Computed values

Eu₂NbO₆Yb (space group #14) by DFT (r2SCAN) → magnitude of e²qQ/h at the Nb site 15.8 MHz, frequency of the uppermost Nb NQR line 2.54 MHz
C₁₉H₁₆O₂ (space group #2) by r2SCAN+rVV10 shifted to the HSE06 gap → long-wavelength index of refraction 1.80, high-frequency dielectric constant ε_∞ 3.22, index of refraction at 589 nm 1.85, birefringence Δn at long wavelengths 0.232, birefringence at 589 nm 0.297, reciprocal dispersive power 17
HfScSi₄ (space group #38) by DFT (r2SCAN) → interband part of Im ε(ω) at a photon energy of 0.5 eV 43, interband part of Im ε(ω) at a photon energy of 0.75 eV 27, interband part of Im ε(ω) at a photon energy of 1 eV 27, interband part of Im ε(ω) at a photon energy of 1.25 eV 30, interband part of Im ε(ω) at a photon energy of 1.5 eV 28, interband part of Im ε(ω) at a photon energy of 2 eV 25
C₁₆H₁₁BrO (space group #7) by r2SCAN+rVV10 shifted to the HSE06 gap → direct optical absorption onset E_onset at 1 μm⁻¹ 3.04 eV, theoretical blueshift of the absorption onset from the bandgap 0.26 eV, direct optical absorption onset E_onset at 10 μm⁻¹ 3.07 eV, direct contribution to the absorption coefficient at 589 nm 0.00 per μm, ideal solar cell efficiency for a 0.5 μm thick absorber with direct absorption only 3.5 %
Ir₄Ti₅Zn (space group #123) by DFT (r2SCAN) (remark: elastically unstable) → density ρ 11.9 g/cm³
O₈Pd₃Sr₂ (space group #12) by DFT (r2SCAN) → elastic stiffness constant C44 49.1 GPa, elastic stiffness constant C55 52.2 GPa, elastic stiffness constant C66 21.1 GPa, elastic stiffness constant C15 -4.4 GPa, elastic stiffness constant C25 -3.2 GPa, elastic stiffness constant C35 -2.0 GPa
RhAgZn2 (space group P4/mmm) by DFT (r2SCAN) → unscreened free-carrier plasma energy ħω_p 4.95 eV, minimum principal-axis bare plasma energy ħω_p,min 4.62 eV, lowest bulk plasmon energy 13.06 eV, solar absorptance α_s (opaque) 43 %, VLT (10 nm film) 28 %, hyperbolic bandwidth 0.00 eV
AlFe₂Ni₈ (space group #12) by DFT (r2SCAN) → formation energy per atom -0.18 eV/atom